PBEsol predicts that the band of the symmetric C-H stretch of CH3 bonded to two Zn (one mode per cell) at the reacting site after the step AlMe2* → AlMe* + Me* (earlier: AlMe3 monomer dissociates at its bond to Me) on a-InGaZnO$_4$, bare surface (simulation cell of 1.2 nm²) (remark: such values missed their lab check in r2SCAN+rVV10; one small patch, and a learned potential made the glass; the product may have lower forms) has a harmonic wavenumber of 2909 cm-1.

r²SCAN with a full core hole gives an O atom (neighbours Ga at 1.87 Å (which has 4 O), Ga at 1.88 Å (5 O), Ga at 1.89 Å (4 O); 2.45 Å from the defect) at an O vacancy (charge 0; the missing O was bonded to 2 Ga and 1 Zn; nearest metals Ga at 1.3 Å, Zn at 1.8 Å, Ga at 2.4 Å, Ga at 2.9 Å and Zn at 3.5 Å) in non-crystalline Ga-Zn oxide of metal composition Ga:Zn = 5:1 (convolved with a 1 eV broadening function, energies calibrated on the observed peak of ZnO) (remark: not checked against measurements; a learned potential made the glass) a peak cross-section of the O K-edge absorption (1st of 2 peaks) of 1.42 Mb and a peak cross-section of the O K-edge absorption (2nd of 2 peaks) of 0.80 Mb.

DD-PBE0 on HSE06 geometries gives Ta on the Hf site adjacent to Mg on the Hf site (Ta$_{\mathrm{Hf}}$–Mg$_{\mathrm{Hf}}$) in monoclinic HfO$_2$ (P2$_1$/c, no. 14) (charge 0, spin 1/2, about C1 symmetry, nucleus: Mg with 6 O at 2.01 to 2.25 Å, part of the defect, 2.16 Å from the atom with the most spin) (remark: this charge is never the stable one; the isotropic part lacks core polarization) an isotropic ²⁵Mg hyperfine coupling a of 2.02 MHz and an axial ²⁵Mg hyperfine coupling b (A∥ = a + 2b) of -0.25 MHz.

HSE06 on r²SCAN geometries gives an O atom (bonded to 2 In and 2 Ga; 3.74 Å from the defect) at an O vacancy (charge +2; the missing O was bonded to 3 In and 1 Ga; nearest metals In at 2.3 Å, In at 2.3 Å, Ga at 2.5 Å, In at 2.9 Å and Ga at 3.6 Å) in non-crystalline In-Ga oxide of metal composition In:Ga = 1:2 (remark: such values missed their lab check; a learned potential made the glass; includes a lasting rearrangement of the glass) a quadrupole coupling C_Q of ¹⁷O of 3.54 MHz.

LDA predicts that (Ca, Si) co-doped layered hexagonal Al$_{0.67}$Sc$_{0.33}$N with 2.08% Ca and 2.08% Si on the cation sites, layers held flat (fully relaxed, single Al$_{30}$Sc$_{16}$SiCaN$_{48}$ SQS) (remark: not checked against measurements) has an energy relative to the wurtzite phase of 38.5 meV per formula unit.

harmonic transition-state theory on optB88-vdW//rev-vdW-DF2 predicts that the reaction Ni(Me-amd)2* → Ni(Me-amd)* + Me-amd* on Al-terminated NiAl(100) (Me-amd: N,N'-dimethylacetamidinate) (remark: the same calculation in rev-vdW-DF2 missed its lab check on barriers) has a log10 of the forward rate constant in s⁻¹ (200 °C) of 11.0, a log10 of the forward rate constant in s⁻¹ (300 °C) of 11.3, a log10 of the forward rate constant in s⁻¹ (400 °C) of 11.5, a log10 of the backward rate constant in s⁻¹ (300 °C, per site at unit coverages) of 2.1 and a log10 of the reaction probability per collision from the gas (300 °C) of 0.0.

r²SCAN on HSE06 geometries predicts that Fe on the La site (Fe$_{\mathrm{La}}$) in A-type La$_2$O$_3$ (charge +1, spin 3, about Cs symmetry, nucleus: Fe with 4 O at 1.90 to 1.92 Å, part of the defect and with the most spin) has a net spin on the atom (in its Voronoi cell) of 4.061 electrons.

HSE06 gives an O atom (bonded to 1 O at 1.32 Å, 1 Si at 1.79 Å and 1 Hf at 2.32 Å; bonded to the added O; 0.2 Å into the amorphous SiO2 from the interface) at interstitial O (charge +1; spin moment 1 μB; 0.6 Å into the amorphous HfO2 from the interface) in a stack of amorphous SiO$_2$ capped with amorphous HfO$_2$ (remark: one small model of the interface; a lower structure may be missing) an intrinsic-atomic-orbital (IAO) charge of O (ground state) of -0.30 e.

LAK on r²SCAN geometries predicts that an O atom (bonded to 2 In and 2 Zn; 3.93 Å from the defect) at interstitial H (charge -1; as a hydroxyl; nearest metals Ga at 2.3 Å, Ga at 2.3 Å, Zn at 2.8 Å, Zn at 3.0 Å and In at 3.0 Å) in amorphous In-Ga-Zn-O (In:Ga:Zn = 1:2:1) (remark: such values missed their lab check; a learned potential made the glass; metals trap two of the electrons, and in HSE06 such forms are almost never as stable as charge +1; includes a lasting rearrangement of the glass) has a quadrupole coupling C_Q of ¹⁷O of 2.27 MHz.

B3LYP-D4/C-PCM gives the second transition state in the aqueous cleavage of the Ga-P bond of Ga(OH)2(H2O)-PH2 (a cluster model of GaP) by water (1 further explicit water, in pure water, hydrolysis; at this point: Ga-P breaks) a Ga-P distance (bond to the leaving group) of 3.293 Å and a magnitude of the imaginary frequency of 103 cm-1.

harmonic transition-state theory on optB88-vdW//rev-vdW-DF2 gives the reaction Sc(MeCp)3* → Sc(cyclo[C(CH2)CHCHCHCH])(MeCp)2* + H* on Al/Sc-terminated Al3Sc(111) precovered with 2.0 (MeCp) per nm² (2.03 nm² cell) (remark: the same calculation in rev-vdW-DF2 missed its lab check on clean surfaces' barriers; the surface itself rearranges; any barrier to entering the layer is left out; may be too fast, as any rise to the separated fragments isn't counted) a log10 of the reaction probability per collision from the gas (300 °C, if the layer doesn't block it) of -2.8.

r2SCAN predicts that an O atom (bonded to 2 In and 2 Zn; 3.09 Å from the defect) at interstitial H (charge -1; as H on metal; nearest metals In at 2.0 Å, In at 2.1 Å, In at 2.8 Å, In at 3.0 Å and Zn at 3.0 Å) in non-crystalline In-Zn oxide of metal composition In:Zn = 2:1 (remark: such values missed their lab check; a learned potential made the glass; usually not the lowest form at this charge; includes a lasting rearrangement of the glass) has a quadrupole coupling C_Q of ¹⁷O of 2.21 MHz and a field-gradient asymmetry η of 0.48.